Simulation summary

PbMgSSe (P2/m)
functional: MGGAC
theoretical maximum bandgap in the neighbourhood of the Fermi energy: 1.203 eV
theoretical HOMO-LUMO gap: 1.203 eV